Calculated properties

Cd3Hf2O7 (space group Cmc21) by an optimally tuned hybrid (PBE-based) → tuned share of exact exchange at short range 23.7 %, spread of the Wannier function that it's tuned on 1.67 Å²
Zn₃SbI₂Cl (space group Pm, No. 6) by r2SCAN+rVV10 → volume 30.9 Å³/atom
sarcopside-type Ni₃P₂O₈ by Boltzmann equation in r2SCAN+U (remark: without scattering by spins) → ratio of the best direction's lattice thermal conductivity to the worst's at 300 K by the Boltzmann equation in r2SCAN+U 1.67, lattice thermal conductivity in its worst direction at 300 K by the Boltzmann equation in r2SCAN+U 6.15 W/(m K), mean lattice thermal conductivity in r2SCAN+U at 300 K 8.50 W/(m K)
chalcopyrite MgGeP₂, temperature: 300 by DFT-HSE06 → lattice thermal conductivity along c at 300 K by the Boltzmann equation in HSE06 26.36 W/(m K)
PdZrSi (space group Pnma, No. 62) by DFT-r2SCAN → formation energy -1.04 eV/atom
MgCu₂GeSe₄ (space group I-42m, No. 121) by DFT-HSE06 → calculated least direct gap 1.26 eV, calculated band gap with spin-orbit coupling 1.18 eV
Pr₃SbO₃ (space group C2/m, No. 12) by r2SCAN+rVV10 (remark: 4f levels left out) → calculated band gap 0.83 eV
GaScO₃ (space group Pna2₁, No. 33) by r2SCAN+rVV10 → largest longitudinal piezoelectric stress coefficient 0.26 C/m², largest longitudinal piezoelectric strain coefficient 2.87 pC/N, largest longitudinal piezoelectric voltage coefficient 23.3 mV m/N, largest piezoelectric shear coefficient 3.7 pC/N, hydrostatic piezoelectric coefficient 0.6 pC/N, largest coupling of a longitudinal thickness vibration 0.2 %
Co₆Ta₂B (1 0 0) (space group Fm-3m, No. 225) by DFT-r2SCAN → surface energy 2.98 J/m2
AgMgGaSe3 (space group C222) by r2SCAN+rVV10 → volume 25.0 Å³/atom
IrNiO₄ (space group Cmmm, No. 65) by r2SCAN, with independent particles → film's extinction coefficient k at 248 nm 0.87, film's refractive index n at 248 nm 2.14
γ-WBi₂O₆ by DFT-HSE06 → lattice thermal conductivity along a at 300 K by the Boltzmann equation in HSE06 2.19 W/(m K), lattice thermal conductivity along b at 300 K by the Boltzmann equation in HSE06 1.16 W/(m K), lattice thermal conductivity along c at 300 K by the Boltzmann equation in HSE06 2.44 W/(m K), free path beyond which half of the heat is carried at 300 K by the Boltzmann equation in HSE06 2.6 nm, mean lattice thermal conductivity with one isotope of each element at 300 K by the Boltzmann equation in HSE06 1.93 W/(m K), share of the heat-carrying phonons' scattering that is by four-phonon collisions at 300 K by the Boltzmann equation in HSE06 11.5 %
SrInBi (space group P4/nmm) by r2SCAN, from the optical spectrum → plasma energy of the free electrons 2.61 eV
Ba4PbBi3O12 (space group P-1) by DFT-r2SCAN → root-mean-square Fermi velocity 5.47 10⁵ m/s, plasma frequency along a 2.41 eV, plasma frequency along b 2.43 eV, plasma frequency along c 2.54 eV
Pd₂La₂O₇ (space group Fd-3m, No. 227) by r2SCAN+rVV10 → formation energy -2.07 eV/atom
Al₇Cr (0 0 1) (space group Cmmm, No. 65) by DFT-r2SCAN → work function 4.19 eV
pyrochlore La2Hf2O7 (space group Fd-3m) by HSEsol (remark: without LO-TO splitting) → highest zone-center phonon frequency 775 cm-1; vs expt.: highest zone-centre phonon 755 cm⁻¹ (pyrochlore, powder, highest Raman-active mode, F2g, Raman spectroscopy)
half-Heusler SnPtTh by DFT-r2SCAN → shear modulus 46 GPa, Young's modulus 122 GPa
rhombohedral GeSe (space group R3m, No. 160) by DFT-r2SCAN → reflectance at 58.4 nm by TDDFT 6.4 %, reflectance at 30.4 nm by TDDFT 0.16 %, depth of absorption at 58.4 nm by TDDFT 28.8 nm, depth of absorption at 30.4 nm by TDDFT 123.1 nm
Tb7Cu2Te2 (space group Imm2) by DFT-HSE06 (remark: 4f levels left out) → calculated band gap 0.00 eV
orthorhombic LaTiO3 (space group Pnma) by r2SCAN+U → calculated band gap 1.05 eV; vs expt.: band gap 0.2 eV (orthorhombic perovskite, Pbnm)
Dy₂O₃ (space group Ia-3, No. 206) by derived from HSE06, and from the Bethe-Salpeter equation (on r2SCAN's bands, from G0W0's gap), with any spin-orbit correction → photon energy of the first bright exciton, with its try's spin-orbit shift 5.69 eV
Sn₂Hg₂Sb₃P (space group C2, No. 5), temperature: 300 by Boltzmann equation in the hybrid HSE06 (remark: without scattering by electrons, k-mesh untested; metallic, and in good metals electrons carry most of the heat; the lattice part leaves out scattering by electrons, so may be too high) → mean lattice thermal conductivity at 300 K by the Boltzmann equation in HSE06 1.33 W/(m K), lattice thermal conductivity in its worst direction at 300 K by the Boltzmann equation in HSE06 1.24 W/(m K), ratio of the best direction's lattice thermal conductivity to the worst's at 300 K by the Boltzmann equation in HSE06 1.13
CuBa₂Si₂O₇ (space group P-42₁m, No. 113), double counting: following, kelvin: 600 by r2SCAN+DMFT at 600 K → magnetic ions' share of the states at the poorer edge of the gap by DMFT, taken as 0 if there is no gap or a wide band sets it 61 %
AlAu₂Pd₈ (space group C2/m, No. 12) by DFT-r2SCAN → formation energy -0.29 eV/atom
InZnAsTe (space group R3m, No. 160) by r2SCANh → net magnetic moment 0.00 μB/atom
bcc V (1 0 0) by DFT-r2SCAN → surface energy 2.60 J/m2; vs expt.: V (bcc, Im-3m): mean surface energy 2.5 J/m²
Ni₄Sb₃Te₅ (space group R3, No. 146) by DFT-r2SCAN → phonon-limited resistivity at 300 K 32.9 μΩ cm
wurtz-stannite HgAg₂GeS₄ (space group Pmn2₁, No. 31), temperature: 300 by DFT-r2SCAN → lattice thermal conductivity along c at 300 K by the Boltzmann equation in r2SCAN 0.39 W/(m K)
orthorhombic Zr₃N₄ (1 0 0) by r2SCAN+rVV10 → ionization energy 5.71 eV
SrGe2 (space group Pnma) by DFT-r2SCAN → lattice thermal conductivity in its best direction at 300 K by the Boltzmann equation in r2SCAN 1.24 W/(m K)
SnTiO₄ (1 1 0) (space group P-42₁m, No. 113) by DFT-r2SCAN → surface energy 0.86 J/m2